{"compound": "(110) Sc5MnCu4 surface", "space_group": "P4/mmm, no. 123", "system": "9.0 Å thin film", "method": "DFT-HSE06", "workfunction [eV]": 3.5}